First-principles data

| crystal | symmetry | system | functional | result |
|---|---|---|---|---|
| lithium hexafluoroantimonate(V) | R-3 | Zn atom occupying a Li lattice site (Zn_Li), sublattice concentration 1/4 | r2SCAN+D4 | calculated maximum gap around the Fermi energy 4.965 eV; calculated energy gap between occupied and unoccupied states 0.000 eV |
| (1 0 0) YZnRhGe2 surface | I-4m2 | 8.0 Å thick film | LDA | specific surface energy 1.6 J m⁻² |